Compound; System; Functional; Remark; Lattice period along the armchair axis [Å]; in-plane lattice constant along zigzag [Å]; Thickness d (outermost atomic plane to outermost atomic plane) [Å]; Polar metal displacement (armchair direction) [Å]; 2D polarization (in-plane) [pC/m]; Electrostatic potential step ΔV (upper minus lower vacuum) [V]
monolayer SnGeSe₂ in the SnS structure, Ge and Se on top, Sn and Se at the bottom; polar input structure, geometry optimized; LDA; not checked against measurements; 4.197; 4.040; 2.66; 0.245; 251; -0.386